Calculated properties

## CoBe3 intermetallic (space group Fm-3m), double counting: fixed, kelvin: 600
PBEsol+DMFT at 600 K with a fixed double counting, paramagnetic results
band gap of the paramagnetic state from DMFT: 0.0 eV
ratio of the DMFT effective mass to the band mass: 1.3
γ per formula unit (DMFT): 5.3 mJ/(mol K²)
max. long-lived local moment m_z (DMFT, PM phase): 0.1 μ_B
maximum DMFT instantaneous local moment √⟨m_z²⟩: 1.22 μ_B